Calculated properties

| Compound | Case | Theory | Remark | Result |
|---|---|---|---|---|
| reaction Al(Me-amd)I* → Al(Me-amd)* + I* on Al/Cu-terminated θ-CuAl2(101) | Me-amd: N,N'-dimethylacetamidinate | harmonic transition-state theory on rev-vdW-DF2 | this method missed its lab check on barriers | log10(k_1/s⁻¹), forward step, T = 200 °C 11.5; log10(k_1/s⁻¹), forward step, T = 300 °C 11.9; log10(k_1/s⁻¹), forward step, T = 400 °C 12.2; log10 of the reverse reaction rate per site in s⁻¹ at unit coverages and 300 °C 11.6 |
| CO(ad) on Ir(211) precovered with the same species at an areal density of 7.3 nm⁻² | 1.09 nm² cell | optB88-vdW//rev-vdW-DF2 | the same calculation in rev-vdW-DF2 missed its lab check on clean surfaces; the layer rearranges into a higher form than its reference, and a lower one may exist; the layer has a lower arrangement that the search missed | E_ads (negative if bound) -2.03 eV; E_ads − E_ads(clean surface), positive if weaker 0.37 eV |
| A-La2O3 | Si dopant on a La site next to an O vacancy, charge +2, spin 1/2, on the O site with 6 La at a mean 2.73 Å, about Cs symmetry, nucleus: Si with 4 O at 1.65 to 1.68 Å, part of the defect, 6.0 Å from the atom with the most spin | PBEsol on HSE06 geometries | - | integrated spin magnetization in the atom's Voronoi volume 0.001 electrons |
| SiO2 on (001)-oriented Si0.75Ge0.25 strained to match the silicon lattice | Ge atom (bonded to 3 Si at 2.41 to 2.53 Å and 1 Ge at 2.43 Å; 3.6 Å from the defect's centre; 6.5 Å into the Si0.75Ge0.25 from the other interface) at a Si vacancy (charge 0; 8.9 Å into the Si0.75Ge0.25 from the interface) in a stack | HSE06 ΔSCF | atoms' shifts narrowly missed their lab check; one small model of the interface; the alloy is an ordered stand-in | Ge 2p XPS peak shift towards higher binding energy from the mean peak position inside defect-free Si0.75Ge0.25 0.07 eV |
| a free-standing (-111) film of 6 cation layers cut from monoclinic (P21/c) Hf0.5Zr0.5O2 | Hf and Zr in alternate planes, 2×1 cell, bare, doped with 2 La for Hf and 1 O vacancy per 88 Å² cell, dopants in the outermost cation layer | PBEsol on r2SCAN+rVV10 geometries | not checked against measurements | energy of solution of lanthanum from hexagonal La2O3, forming monoclinic HfO2 -0.708 eV per La; ΔE_vac(doped) − ΔE_vac(undoped) with ΔE_vac taken as dopant-side face minus far face -0.79 eV |
| Bi 4-mer on clean Ge(100) reconstructed p(2×2) with buckled dimers | unreacted with the surface | DFT (PBEsol) | the same calculation in r2SCAN+rVV10 missed its lab check | energy difference between heaped or upright and flat-lying structures (former minus latter) 0.30 eV |
| gas-phase dissociative ionization e⁻ + CrCp(NH2) → CrCp⁺ + NH2 + 2 e⁻ | - | ωB97M-V//ωB97X-D3(BJ) | not checked against measurements | 0 K thermochemical threshold energy 9.95 eV |
| interstitial H in non-crystalline In-Ti oxide of metal ratio In:Ti = 5:1 | 155-atom sample no. 3 | DFT (r2SCAN) | a learned potential made the glass; not checked against measurements | site-averaged energy over all O sites above the lowest-energy form found, q = +1 0.82 eV; standard deviation of the energy distribution over all O sites, +1 charge state 0.34 eV |